Simulation summary

WTi3Te8 in P-6m2 / rVV10 / volume: 28 Å³ per atom
SnGeSe4, sheet / DFT (LDA) / electron affinity: 5.7 eV
Ga$_{5}$Mn$_{2}$Dy$_{4}$ in P2/m, No. 10 / DFT-PBE / lattice constant a: 6.995 Å / lattice constant b: 4.117 Å / lattice constant c: 8.014 Å / β of the conventional cell: 91.70 °
ZnK₆S₄ in P6₃mc, uniaxially strained by +1.5% along [112̄0], zero transverse strain / DFT-PBE (remark: doubtful) / hole mass (harmonic mean over directions): 1.343 m_e